DFT results

According to PBEsol+DMFT, the (001) surface of Ti4MoC4 (I4/m) (4.3 Å film) has a theoretical energy gap of 0.0 eV.

According to B1WC, CdCN2 (C2/m) has a theoretical energy gap of 3.6 eV.

At the r2SCAN+SOC level, Ba2Pt2In intermetallic (C2/c) shows a theoretical energy gap of 0.0 eV.

According to LDA, the (100) facet of Zn3SSeTe (Imm2) (6.1 Å slab) has a theoretical energy gap of 1.5 eV.